Calculated properties

* Mn at the Σ5(001) twist GB in fcc Ir, substituting for Ir, 2.71 solute atoms per nm²: GGA-PBEsol local magnetic moment on the Mn solute 3.31 μB